Formula, Space group, Case, Theory, Remark, Result
"hydroxylated monoclinic HfO2(001), with 7.6 bridging OH per nm²", -, "band of the bend of OH bonded to two Hf (the 2nd highest in wavenumber of 4 such; one mode per cell) at the reacting site after the step O-H* + HfCl4 → O-HfCl3* + HCl, 1.1 nm² cell", r2SCAN+rVV10, such values missed their lab check in r2SCAN+rVV10; the product may have lower forms, harmonic frequency 1048 cm-1; vibrational wavenumber in the harmonic approximation with hydrogen exchanged for deuterium 766 cm-1
wurtzite AlN, P63mc, "Ca on Al's site next to Ge on Al's site, charge +1, spin 1/2, about C1 symmetry, nucleus: Al with 4 N at 1.86 to 1.90 Å, 1.9 Å from the atom with the most spin, the higher in isotropic coupling's size of 2 such", r2SCAN on HSE06 geometries, -, ²⁷Al quadrupolar coupling constant 5.71 MHz; Voronoi spin population of the atom -0.006 electrons
baddeleyite (O2Zr), -, "C_O, O site, CN = 3 (Zr), d_avg = 2.09 Å, M = 2 μB (q = +2), 1 μB (q = +1), metastable at q = +1", DFT-r2SCAN, "one charge is never the lowest (negative U); the spin is unsure; from an extrapolated curve; such barriers missed their lab check, and real ones can be far lower", "classical e⁻ capture barrier (CCD curve crossing, q_initial = +2) 0.27 eV"
gas-phase dissociative ionization e⁻ + Ge(NH2)(dmamp) → Ge(dmamp) + NH2⁺ + 2 e⁻, -, dmamp: 1-dimethylamino-2-methyl-2-propoxo, r2SCAN-D4//ωB97X-D3(BJ), not checked against measurements, thermochemical threshold Eth(0 K) 14.40 eV
transition state of the gas-phase protolysis Ni(CH2CHCH2)Cp + CH3CH2OH → Ni(CH2CHCH2)(CH3CH2O) + CpH, -, singlet pathway, ωB97X-D3(BJ), -, d(Ni–C) of the breaking bond 2.23 angstrom; bond order (Mayer) of the Ni–C bond undergoing cleavage 0.77; d(H–O) of the breaking bond 1.39 angstrom; bond order (Mayer) of the H–O bond undergoing cleavage 0.26; r(Ni–O) for the bond being formed 1.88 angstrom; Mayer bond index for the forming Ni-O bond 0.56
clean Si(111)-(2×2) adatom–rest-atom surface, -, "C atom (bonded to 2 C and N) of intact adsorbed aniline, coverage = 0.65/nm2", PBEsol ΔSCF on r2SCAN+rVV10 geometries, the real surface's full reconstruction is left out, "C 1s core ionization energy (relative to the vacuum level of the surface with no adsorbate, calibrated using one experimental peak) 290.15 eV"
uncoated beta-Ga2O3(010), -, "ordered monolayer of the phosphonic acid C18H39O3P (R-PO(OH)2 → RPO3H* + H*, R = octadecyl, H* on a surface anion), packing density 4.37 molecules/nm², 3 per supercell", r2SCAN+rVV10 on rev-vdW-DF2 geometries, "not checked against measurements; the uncoated surface has a lower, rebuilt form; protons moved, so the layer isn't quite the equation's product", energy change per molecule on reaction of the gas with the uncoated surface (negative if energy is released) -5.00 eV
amorphous phase of In-Ga-Zn-O with 2:1:1 cation stoichiometry, -, "In atom (bonded to 4 O and 1 H; to 6 O without the defect; 1.86 Å from the defect) at an O vacancy holding one H (charge -1; as H on metal; the missing O was bonded to 3 In and 1 Zn; nearest metals Zn at 1.7 Å, In at 1.9 Å, In at 2.0 Å, In at 2.4 Å and Ga at 3.7 Å)", HSE06 on r2SCAN geometries, "such values missed their lab check, which had only other elements; a learned potential made the glass; it may ionize in a larger cell; metals trap two of the electrons, and in HSE06 such forms are almost never as stable as charge +1", ¹¹⁵In NQCC (C_Q) 173 MHz
amorphous phase of In-Ga-Zn-O with 5:1:3 cation stoichiometry, -, "Zn atom (bonded to 5 O; 2.85 Å from the defect) at interstitial H (charge -1; as a hydroxyl; nearest metals Zn at 2.5 Å, Zn at 2.8 Å, In at 2.8 Å, In at 2.8 Å and Zn at 2.8 Å)", LAK on r2SCAN geometries, "such values missed their lab check; a learned potential made the glass; it may ionize in a larger cell; metals trap two of the electrons, and in HSE06 such forms are almost never as stable as charge +1; includes a lasting rearrangement of the glass", ⁶⁷Zn NQCC (C_Q) 18.0 MHz
Cu, Fm-3m, "pair of substitutional rhodium (replacing copper) and interstitial nitrogen atoms, supercell of 108 sites, pair distance 3.09 Å, 3 shared host neighbours, N with 6 neighbouring Cu", DFT-r2SCAN, not checked against measurements, binding energy Eb (positive values indicate an attractive interaction) -0.058 eV
4H-CSi, -, "Sc_Si-Mg_Si complex, 4H polytype, charge 0, spin 3/2, on the hexagonal site of Si and the quasi-cubic site of Si, about Cs symmetry, nucleus: C with 2 Si at 1.82 Å, 1 Mg at 2.08 Å and 1 Sc at 2.10 Å, with the most spin", DFT-HSE06, the ground state is unsure, isotropic ¹³C hyperfine coupling constant 14.2 MHz; ¹³C anisotropic hyperfine parameter b (A∥ = a + 2b) 17.9 MHz; Voronoi spin population of the atom 0.618 electrons; site-projected net spin of s character (PAW sphere) 0.017 electrons; spin-up minus spin-down p occupation in the atom's PAW sphere 0.325 electrons
one Cl atom replacing one O atom in amorphous In-Zn oxide (In:Zn atomic ratio 1:3), -, averaged over sites, DFT-r2SCAN, a learned potential made the glass; not checked against measurements; a lower hop is often missed; one hop doesn't show how mobile it is, minimum migration barrier for a single Cl hop in the +1 charge state 1.91 eV